DFT results

Formula & System & Functional & Remark & Result \\
\hline
clean (111) surface of copper & reaction SiH3(NSi2H6) → SiH3* + NSi2H6* at a full inhibitor layer of butanethiol (bound by BuSH → C4H9S* + ½ H2; 6.1 per nm²), less one molecule per cell,, lateral cell area: 1.48 nm² & rev-vdW-DF2//r2SCAN+rVV10 & not checked against measurements; from a constrained structure, not a true saddle; the inhibitors move aside, over an unknown barrier & transition-state energy referenced to the reactants at infinite separation 1.92 eV; activation barrier relative to the adsorbed state 2.34 eV; inhibitor-induced shift in transition-state energy (inhibited minus uninhibited surface, each at its best site) 1.67 eV \\
amorphous SiO₂ with 4.1 OH per 100 Å² of surface & reaction O-H* + RuCpEt(CO)2 → O-Ru(C5H5)(CO)2* + C2H6 (RuCpEt(CO)2 = dicarbonyl(cyclopentadienyl)(ethyl)ruthenium) at a full inhibitor layer of acetic acid (bound by AcOH + OH* → C2H3O2* + H2O; 3.4 per nm²), less one molecule per cell,, lateral cell area: 1.45 nm² & optB88-vdW//r2SCAN+rVV10 & not checked against measurements; one patch of a glass that a learned potential made; the slab has a lower form & transition-state energy referenced to the reactants at infinite separation 0.60 eV; activation barrier relative to the adsorbed state 1.52 eV; inhibitor-induced shift in transition-state energy (inhibited minus uninhibited surface, each at its best site) 0.76 eV; adsorbed-product state energy with respect to the isolated reactants -1.06 eV; reaction energy including product desorption, relative to the separated reactants -0.65 eV \\
amorphous HfO₂ with 6.7 OH per 100 Å² of surface & reaction O-H* + HfCpCl3 → O-HfCl3* + CpH (HfCpCl3 = trichloro(cyclopentadienyl)hafnium) at a full inhibitor layer of butanethiol (bound by BuSH + OH* → C4H9S* + H2O; 3.3 per nm²), lateral cell area: 1.19 nm² & optB88-vdW//r2SCAN+rVV10 & not checked against measurements; an unconfirmed saddle; one patch of a glass that a learned potential made & transition-state energy referenced to the reactants at infinite separation 0.62 eV; activation barrier relative to the adsorbed state 2.07 eV; inhibitor-induced shift in transition-state energy (inhibited minus uninhibited surface, each at its best site) 1.79 eV \\
clean (0001) surface of ruthenium & reaction HfCp2Me2 → C12H15Hf* + H* (by C-H scission; HfCp2Me2 = bis(cyclopentadienyl)dimethylhafnium) at a full inhibitor layer of acetic acid (bound by AcOH → C2H3O2* + ½ H2; 7.6 per nm²), less one molecule per cell,, lateral cell area: 1.57 nm² & r2SCAN+rVV10 & not checked against measurements; a higher saddle may lie on the way; from a constrained structure, not a true saddle; the inhibitors move aside, over an unknown barrier & transition-state energy referenced to the reactants at infinite separation 2.22 eV; activation barrier relative to the adsorbed state 2.72 eV; inhibitor-induced shift in transition-state energy (inhibited minus uninhibited surface, each at its best site) 3.61 eV \\
bare W(110) & reaction HfCl4 → HfCl3* + Cl* at a full inhibitor layer of octylphosphonic acid (bound by OctPO3H2 → PC8H18O3* + ½ H2; 5.4 per nm²), less one molecule per cell,, 1.48 nm² cell & rev-vdW-DF2//r2SCAN+rVV10 & not checked against measurements; a structure isn't fully relaxed; the reference layer relaxed to a lower form; the top may be a constrained point on the way into the layer; the true top may be higher & transition-state energy referenced to the reactants at infinite separation 1.79 eV; inhibitor-induced shift in transition-state energy (inhibited minus uninhibited surface, each at its best site) 4.40 eV \\
clean TiN(100) surface & reaction Ru(tmm)(CO)3 → Ru(tmm)(CO)2* + CO* (Ru(tmm)(CO)3 = tricarbonyl(trimethylenemethane)ruthenium) at a full inhibitor layer of phenylphosphonic acid (bound by PhPO3H2 → PC6H6O3* + ½ H2; 4.5 per nm²), less one molecule per cell,, lateral cell area: 1.78 nm² & rev-vdW-DF2//r2SCAN+rVV10 & not checked against measurements; a higher saddle may lie on the way; from a constrained structure, not a true saddle & transition-state energy referenced to the reactants at infinite separation 2.43 eV; activation barrier relative to the adsorbed state 2.91 eV; inhibitor-induced shift in transition-state energy (inhibited minus uninhibited surface, each at its best site) 2.73 eV \\